monoclinic CrAuTe4 in P2/m; r²SCAN+rVV10; stiffness matrix element C11 56.5 GPa; stiffness matrix element C12 25.3 GPa; stiffness matrix element C13 15.8 GPa; stiffness matrix element C22 114 GPa; stiffness matrix element C23 24.7 GPa; stiffness matrix element C33 57.3 GPa
La2Mg3Cu2 in C2/m; r2SCAN; stiffness matrix element C46 -5.9 GPa
orthorhombic NiCoMg in Imma; r2SCAN; stiffness matrix element C44 76.3 GPa; stiffness matrix element C55 64.9 GPa; stiffness matrix element C66 42.7 GPa
monoclinic CaTiWP3O12 in Cc; r²SCAN+U; stiffness matrix element C11 218 GPa; stiffness matrix element C12 115 GPa; stiffness matrix element C13 96.3 GPa; stiffness matrix element C22 194 GPa; stiffness matrix element C23 106 GPa; stiffness matrix element C33 182 GPa
monoclinic cadmium dihydroxide; r2SCAN; stiffness matrix element C46 0.8 GPa
orthorhombic CoY3B7 in Cmcm; r2SCAN; stiffness matrix element C44 153 GPa; stiffness matrix element C55 144 GPa; stiffness matrix element C66 144 GPa
monoclinic PtAgTeO6 in C2/c; r2SCAN; stiffness matrix element C46 -1.1 GPa
monoclinic Ti8C4O3 in C2/m; r2SCAN; stiffness matrix element C44 124 GPa; stiffness matrix element C55 142 GPa; stiffness matrix element C66 142 GPa; stiffness matrix element C15 3.8 GPa; stiffness matrix element C25 0.5 GPa; stiffness matrix element C35 7.7 GPa
orthorhombic Pd2YGe in Pnma; r2SCAN; stiffness matrix element C44 37.3 GPa; stiffness matrix element C55 55.3 GPa; stiffness matrix element C66 51.4 GPa
monoclinic C7H8KNO3 in P21/c; r²SCAN+rVV10; stiffness matrix element C11 36.2 GPa; stiffness matrix element C12 7.6 GPa; stiffness matrix element C13 8.8 GPa; stiffness matrix element C22 25.8 GPa; stiffness matrix element C23 15.7 GPa; stiffness matrix element C33 22.2 GPa
ZrTaS4 in P2/m; r²SCAN+rVV10; stiffness matrix element C11 166 GPa; stiffness matrix element C12 31.5 GPa; stiffness matrix element C13 9.3 GPa; stiffness matrix element C22 166 GPa; stiffness matrix element C23 10.0 GPa; stiffness matrix element C33 43.5 GPa
rhombohedral Ca3SbO6 in R-3; r2SCAN; stiffness matrix element C15 0.6 GPa